Computed values

- monoclinic InGaAlP₃ (space group No. 8): PBEsol cell volume per atom 21.8 Å3/atom
- rhombohedral InGaO₃ (space group No. 155), +2.4% equibiaxial strain in (0001): HSE06@PBE calculated minimum direct band gap 2.739 eV [experiment: unstrained InGaO3 (β-Ga2O3 type, C2/m): band gap 3.3 eV (approximate)]